Calculated properties

With LDA (VWN), we obtain for a sheet of TaS2 (two layers, turned 180°, S over S) a DOS near EF (about ±0.2 eV) of 0.755 states/eV per atom.

Calculations on FePtNi2 (space group P2/m) with SevenNet-0 (machine-learned potential) yield a formation energy from the elements of 0.0 eV atom⁻¹.

Calculations on In2AlGaSb4 (space group R3m) (2/2 superlattice) with PET-OMat-S (machine-learned potential) yield a volume per atom of 33 Å³ per atom.

Calculations on WSeS (tungsten sulfide selenide) (space group P-3m1) (2/2 superlattice) with DFT (LDA) yield a hole eff. mass (directional harmonic avg.) of 0.772 m0.

With PET-OMAD-S (machine-learned potential), we obtain for a two-dimensional (2D) nanosheet of SnSTe (remark: doubtful: it includes the strain energy of another functional's geometry) a formation energy from the elements of -0.2 eV atom⁻¹.

Calculations on CoCu (space group P4/mmm) (1/1 superlattice) with DFT-PBE yield a directionally averaged resistivity–mean free path product of 7.325 10⁻¹⁶ Ω m², a basal-plane ρλ of 6.981 10⁻¹⁶ Ω m² and a ρλ along the c-axis of 8.128 10⁻¹⁶ Ω m².

Calculations on SnCdSeS (space group R-3m) (4/4 superlattice) with PET-OMat-S (machine-learned potential) yield a formation energy from the elements of -0.5 eV atom⁻¹.

Calculations on Nb4CN2 (space group I-4m2) with PET-OMat-S (machine-learned potential) yield an isotropic shear modulus μ (Hill approximation) of 132.6 GPa, an aggregate Young's modulus Y (VRH) of 337.9 GPa, a c11 of 533.2 GPa, a c12 of 105.5 GPa, a c13 of 124.2 GPa and a c33 of 469.2 GPa.

Calculations on Ni2MnFe (space group P-6m2) (1/1 superlattice) with SevenNet-l3i5 (machine-learned potential) yield a c44 of 53.00 GPa, a νH of 0.297, a longitudinal wave velocity of the polycrystalline aggregate of 5.809 km s⁻¹, a vt (polycrystal) of 3.119 km s⁻¹ and a Debye temperature from elastic constants of 469.7 K.

With DFT-PBEsol, we obtain for HfScV2Al4Sb4 (space group C222) (1/1 superlattice) a formation energy from the elements of -0.2 eV atom⁻¹.

With WC, we obtain for CoIr (space group P-6m2) (3 + 3 superlattice) a DOS near EF (about ±0.4 eV) of 1.125 states/eV per atom, a spin polarization around the Fermi energy of -11.63 % and a maximum local spin moment of 1.743 μ_B.

Calculations on TaSeS (space group R3m) (4/4 superlattice) with PBE+D3(BJ) yield a DOS near EF (about ±0.4 eV) of 0.529 states/eV per atom.

With LDA (VWN), we obtain for LiSc (space group P4/nmm) (2/2 superlattice) a calculated bandgap energy of 0.0 eV.

Calculations on cristobalite-type BPO4 (space group I-4) with DFT-PBEsol yield an electron effective mass m* of 0.57 m0.

Calculations on a two-dimensional (2D) nanosheet of MoSeTe (bilayer, 0° twist, Se at the hollow site) with PET-MAD-S 1.6+D3(BJ) (machine-learned potential) yield a bilayer binding energy of 0.429 J/m².

Calculations on a two-dimensional (2D) nanosheet of GeBiSbS4 with HSE03 (remark: doubtful) yield a VBM depth below vacuum of 6.4 eV.

Calculations on ordered PbSe0.5S0.5 (space group P4/mmm) (1/1 superlattice) with MACE-MPA-0 (machine-learned potential) yield a volume per atom of 29 Å³ per atom.

With HSE06@PBE, we obtain for a sheet of InGaTe2 (two layers, turned 180°, Te over a hollow) (remark: doubtful) a CBM depth below vacuum of 3.9 eV.

With SCAN, we obtain for Bi4O4TeS (space group P4/mmm) (1/1 superlattice) a DOS near EF (about ±0.4 eV) of 0.042 states/eV per atom.

With DFT-PBE, we obtain for Sn4TeSSe2 (space group P4/mmm) (3/3 superlattice) a c of 36.52 Å.

With DFT (r2SCAN), we obtain for HfTiSiGe (space group Pm) a formation energy from the elements of -0.7 eV atom⁻¹.

With DFT (LDA), we obtain for Sn2Ge2SSe3 (space group Pm) (4/4 superlattice) an electron effective mass m* of 0.23 m0.

With DFT-PBE, we obtain for a two-dimensional (2D) nanosheet of TiSe2 (titanium(IV) selenide) a VBM depth below vacuum of 6.1 eV.

With DFT (LDA), we obtain for a two-dimensional (2D) nanosheet of SnSeTe (2L, parallel, top-layer Te over bottom-layer Sn) a calculated bandgap energy of 0.0 eV.

With DFT (LDA), we obtain for a two-dimensional (2D) nanosheet of SnZnSe2 (remark: doubtful) a VBM depth below vacuum of 6.6 eV.

Calculations on a two-dimensional (2D) nanosheet of InGaSeTe (bilayer, 0° twist, Se at the hollow site) with PBE+D3(BJ) (remark: doubtful) yield a VBM depth below vacuum of 4.8 eV.

Calculations on MnFeNi (space group I4mm) with MEAM (force field) yield a volume per atom of 12 Å³ per atom.

Calculations on CuAu-ordered Ga0.5Al0.5As with DFT-PBEsol yield a hole eff. mass (directional harmonic avg.) of 0.150 m0.

Calculations on ZrNbCN (space group P4mm) (4/4 superlattice) with DFT (LDA) yield a calculated bandgap energy of 0.0 eV.

Calculations on BaSrMoWO6 (space group P4/mmm) (2/2 superlattice) with DFT-PBE yield a volume per atom of 13 Å³ per atom.

Calculations on rock-salt CrN (space group Fm-3m) with vdW-DF-C09 (remark: not the ground state) yield a magnetic moment of 0.9 μ_B/atom.

With DFT (r2SCAN), we obtain for Sn2Ge2SeSTe2 (space group Pm) (2/2 superlattice) a hole eff. mass (directional harmonic avg.) of 0.222 m0.